1. PdNi3Si4 (Pm, monoclinic), under biaxial strain of -0.75% in the (001) plane: GFN1-xTB (tight binding) (remark: doubtful: it relaxed to a cell whose proportions differ from the given one's by over 8%) elastic strain energy 0.758 meV/atom, half-trace of the in-plane stress tensor (compression negative) -0.882 GPa
2. ordered Hg0.5Cd0.5Se0.25Te0.75 (Pmmm, orthorhombic): LDA (remark: doubtful) density of states N(E) averaged over approximately EF ± 0.2 eV 0.421 states/eV per atom
3. inverse Heusler Mn2CoSb: LDA density of states N(E) averaged over approximately EF ± 0.2 eV 0.816 states/eV per atom, mean Fermi velocity ⟨vF⟩ 1.331 10⁵ m/s, spin polarisation of the electronic states near the Fermi level 94.98 %, largest local magnetic moment (spin contribution) 2.773 μB
4. Pb3Zr2TiO9 (Amm2, orthorhombic): PET-MAD-S 1.6 (machine-learned potential) atomic volume 13.9 A^3/atom
5. Hf3WGe3Si5 (P2, monoclinic), lattice fixed to that of Ti3WGe3Si5: r2SCAN density of states N(E) averaged over approximately EF ± 0.4 eV 0.224 states/eV per atom
6. YAlN2 (P3m1, trigonal): PBE mh* (harmonic average over directions) 1.755 m0
7. Hf3SnS8, two-dimensional crystal: HSEsol calculated Eg 0.84 eV
8. germanium monosulfide (GeS), two-dimensional crystal, isotropic in-plane strain of +1.5%: r2SCAN electron affinity 3.24 eV
9. zincblende zinc selenide: PBEsol (remark: doubtful) static dielectric constant κ 10.3 [measured: static permittivity 8.8]
10. PbSi5C6 (P3m1), -3.6% biaxial strain in the (0001) plane, other dimensions held: GFN1-xTB (tight binding) elastic strain energy 50.44 meV/atom, half-trace of the in-plane stress tensor (compression negative) -19.95 GPa
11. Ni4Ag5Sn3 (P3m1, trigonal), external pressure of 1.5 GPa: vdW-DF2 density of states N(E) averaged over approximately EF ± 0.4 eV 0.510 states/eV per atom
12. Fe13Co3 (P4/mmm, tetragonal), under biaxial strain of +1.5% in the (001) plane: SevenNet-0 (machine-learned potential) elastic strain energy 1.907 meV/atom, half-trace of the in-plane stress tensor (compression negative) 1.954 GPa